DFT results

Crystal & Symmetry & Method & ρ [g/cm³] & Energy above the lowest-energy combination of other phases [meV/atom] & Cohesive energy [eV/atom] \\
\hline
BaAs2O6 & C2/c & r²SCAN & 4.96 & 10 & 4.66 \\